Task: estimate the PBEsol on r2SCAN geometries result for Y diffusion by exchange with a vacancy in NbSi2 [P6222, No. 180] (on Nb's site, paired with a vacancy of Nb, rich limits set by the pure elements or spontaneous vacancies, ignoring other compounds) (remark: the same calculation in r2SCAN missed its lab check; an upper bound; diffusion in real samples may be far faster).
Answer: activation energy of diffusion with equilibrium vacancies (Nb-rich) 8.40 eV and activation energy of diffusion with equilibrium vacancies (Si-rich) 6.43 eV

Q: What does PBEsol on r2SCAN geometries give for Pd diffusion by exchange with a vacancy in W [Pm-3n, No. 223] (on W's site, paired with a vacancy of W) (remark: the same calculation in r2SCAN missed its lab check on differences between solutes)?
A: The activation energy of diffusion with equilibrium vacancies is 6.68 eV and the activation energy of diffusion at a fixed vacancy concentration is 2.93 eV.

Task: estimate the DFT-r2SCAN result for Ir migration by the vacancy mechanism in Ni2Al3 [P-3m1] (on Al's site, paired with a vacancy of Al, rich limits set by the pure elements or spontaneous vacancies, ignoring other compounds) (remark: this method missed its lab check; diffusion in real samples may be far faster).
Answer: activation energy of diffusion with equilibrium vacancies (Ni-rich) 3.33 eV and activation energy of diffusion with equilibrium vacancies (Al-rich) 4.40 eV

Q: What does DFT-r2SCAN give for Pd migration by the vacancy mechanism in NiSi2 [Fm-3m] (on Si's site, paired with a vacancy of Si, rich limits set by the pure elements or spontaneous vacancies, ignoring other compounds) (remark: this method missed its lab check; a lower, disordered structure isn't counted; may not be converged with the cell's size; diffusion in real samples may be far faster)?
A: The activation energy of diffusion with equilibrium vacancies (Ni-rich) is 2.03 eV and the activation energy of diffusion with equilibrium vacancies (Si-rich) is 2.20 eV.

Q: What does optB86b-vdW on r2SCAN geometries give for Be migration by the vacancy mechanism in Nb2N [P-31m] (on Nb's site, paired with a vacancy of Nb, rich limits set by the pure elements or spontaneous vacancies, ignoring other compounds) (remark: the same calculation in r2SCAN missed its lab check; diffusion in real samples may be far faster)?
A: The activation energy of diffusion with equilibrium vacancies (Nb-rich) is 5.31 eV and the activation energy of diffusion with equilibrium vacancies (N-rich) is 3.73 eV.

Q: What does PBEsol on r2SCAN geometries give for Mn diffusion by exchange with a vacancy in RuSi [Pm-3m, No. 221] (on Ru's site, paired with a vacancy of Ru, rich limits set by the pure elements or spontaneous vacancies, ignoring other compounds) (remark: the same calculation in r2SCAN missed its lab check; an upper bound; sensitive to the numerical settings; diffusion in real samples may be far faster)?
A: The activation energy of diffusion with equilibrium vacancies (Ru-rich) is 5.88 eV and the activation energy of diffusion with equilibrium vacancies (Si-rich) is 4.96 eV.

Task: estimate the PBEsol on r2SCAN geometries result for Be diffusion by exchange with a vacancy in Mo2C [Pbcn, No. 60] (on Mo's site, paired with a vacancy of Mo, axes a < c < b, rich limits set by the pure elements or spontaneous vacancies, ignoring other compounds) (remark: the same calculation in r2SCAN missed its lab check; diffusion in real samples may be far faster).
Answer: activation energy of diffusion with equilibrium vacancies (Mo-rich) 5.11 eV and activation energy of diffusion with equilibrium vacancies (C-rich) 4.80 eV

Q: What does optB86b-vdW on r2SCAN geometries give for Zn diffusion by exchange with a vacancy in HfC [Fm-3m, No. 225] (on C's site, paired with a vacancy of C, rich limits set by the pure elements or spontaneous vacancies, ignoring other compounds) (remark: the same calculation in r2SCAN missed its lab check; diffusion in real samples may be far faster)?
A: The activation energy of diffusion with equilibrium vacancies (Hf-rich) is 3.63 eV and the activation energy of diffusion with equilibrium vacancies (C-rich) is 5.04 eV.